Computed values

Crystal, Symmetry, Case, Method, Remark, Result
MnIn, P4/mmm, -, RPA@PBEsol, doubtful: it includes the strain energy of another functional's geometry, heat of formation 0.07 eV atom⁻¹
CrCdO6I, P-31m, -, HSE06, -, maximum site-projected spin moment 1.912 μ_B
V2Mo2SeTe7, P3m1, on the lattice of W2Mo2SeTe7, r2SCAN+rVV10, -, "near-Fermi-level density of states (DOS, window half-width ≈ 0.4 eV) 0.227 states/eV per atom; spin polarization near the Fermi level -2.85 %; maximum site-projected spin moment 1.171 μ_B"
RuCo7, "I4/mmm, no. 139", -, PBEsol, doubtful: it relaxed to a cell whose proportions differ from the given one's by over 8%, atomic volume 11.0 Å³ per atom
Ti5Pd, P4/mmm, -, WC, -, "near-Fermi-level density of states (DOS, window half-width ≈ 0.2 eV) 1.296 states/eV per atom"
CuNiPdY3Si3, "P-6, no. 174", (0001)-plane biaxial strain: +2.4%, r2SCAN, -, atomic volume 18.1 Å³ per atom
HfLa2MgO6, "R-3, no. 148", -, MACE-MPA-0 (machine-learned potential), -, atomic volume 13.3 Å³ per atom
Ni3Rh, "Pmmn, no. 59", -, r2SCAN, -, heat of formation 0.02 eV atom⁻¹
RuCo2Nb3Si3, "P3m1, no. 156", -, r2SCAN, -, density 6.843 g/cc; avg. NN distance rNN 2.443 Å; a-axis lattice constant 3.934 Å; c lattice constant 10.54 Å; mean Ru-site bond distance (CN = 8) 2.517 Å
Ba3ScAlO6, Cmcm, -, HSE06, -, heat of formation -3.06 eV atom⁻¹
FeZrC2, "P4/nmm, no. 129", -, r2SCAN, -, atomic volume 10.1 Å³ per atom
Al2CuTi2, "R3m, no. 160", -1% uniaxial deformation along [0001], r2SCAN, -, atomic volume 15.6 Å³ per atom